Computed values

- NaAgClI (R3m, rhombohedral), at 2 GPa: r2SCANh theoretical E$_{g}$ 3.14 eV
- ordered Mg$_{0.5}$Zn$_{0.5}$O (R3m, rhombohedral), +1.5% biaxial strain in the (0001) plane, other dimensions held: MACE-MPA-0 (machine-learned potential) softest optical mode frequency at q = 0 (negative if unstable) 119.2 cm⁻¹
- titanium orthosilicate (Cmmm, orthorhombic): LDA+U softest optical mode frequency at q = 0 (negative if unstable) 136.6 cm⁻¹
- Na$_{2}$CrFeF$_{6}$ (C2/m, monoclinic): PBE lattice parameter a 10.37 angstrom, b 3.211 angstrom, length of lattice vector c 7.498 angstrom, theoretical density 3.565 g/cm^3, mean NN distance 2.124 angstrom, β (conventional cell) 91.28 deg
- Sr$_{4}$Fe$_{6}$SeO$_{16}$ (Fmm2, orthorhombic): PBE+U atomic volume 17.5 Å3/atom
- CaZn$_{2}$As$_{2}$ (P$\bar{3}$m1, trigonal): B3LYP theoretical lowest direct bandgap 1.524 eV
- NaCl-type copper(II) oxide: WC electronic DOS in a window of about ±0.4 eV centered on the Fermi energy 0.719 states/eV per atom
- ordered In$_{0.5}$Ga$_{0.5}$Sb (P3m1, trigonal), -3% biaxial strain in the (0001) plane, other dimensions held: PET-OMat-S (machine-learned potential) softest optical mode frequency at q = 0 (negative if unstable) 27.82 cm⁻¹